First-principles data

Ir(CO)₂(ads) → Ir(CO)(ads) + CO(ads) on mixed-terminated (Al/Ir) IrAl(110)
functional: rev-vdW-DF2
remark: an earlier saddle may be higher
transition-state Ir–C bond length for the bond being broken: 2.59 angstrom
magnitude of the imaginary vibrational wavenumber at the saddle point, slab kept rigid: 176 cm^-1
net adsorbate charge at the transition state from Bader analysis: -1.27 e
ΔE_ZPE‡ for the forward reaction: -0.04 eV